DFT results

DD-PBE0 predicts that Cl on O's site in amorphous InGaZnO4 (at an O site originally bonded to Ga at 1.82 Å, Zn at 2.01 Å, In at 2.11 Å) (remark: a learned potential made the glass; not checked against measurements; one site in one model) has an incorporation energy of ½Cl2 into the O vacancy (initial charge 0, final charge +1, Fermi energy at the CBM, negative if exothermic) of -1.24 eV and an incorporation energy of ½Cl2 into the O vacancy (initial charge +2, final charge +1, Fermi energy at the CBM, negative if exothermic) of -2.45 eV.